With PET-OMat-S (machine-learned potential), we obtain for SnGe4 [#160] (uniaxial strain ε = -1.6% along [0001]) (remark: without LO-TO splitting) an ω_max(Γ) of 270 cm-1.